First-principles data

SiO2(101) surface (α-cristobalite) bearing 4.9 OH/nm² as single silanols, reaction O-WCl4* + BEt3 → O-WEtCl3* + BEt2Cl (ligand swap with a co-reactant; following O-H* + WCl5 → O-WCl4* + HCl; the grafted W is bonded to one O and one OH of the surface), 1.63 nm² surface cell; RPBE//r2SCAN+rVV10 (remark: not checked against measurements; the reference surface relaxed to a lower form); adsorption energy before reaction (negative if bound) 0.37 eV; reaction energy (from the separated reactants to the separated products) -0.13 eV; reaction energy (from the separated reactants to the separated products, at the best site found) -0.05 eV; reaction energy (from the separated reactants to the adsorbed products, before desorption) 0.62 eV; desorption energy of the gaseous product -0.75 eV
otherwise hydrogen-covered silicon (001)-(2×1) surface, reaction SiF4(g) → SiF3* + F* (dissociative adsorption) at neighbouring atoms of two dimers in one row (bare Si and bare Si), 2.36 nm² surface cell; ωB97M-V//r2SCAN+rVV10 (remark: not checked against measurements); adsorption energy before reaction (negative if bound) -0.26 eV; reaction energy (from the separated reactants to the product) -2.39 eV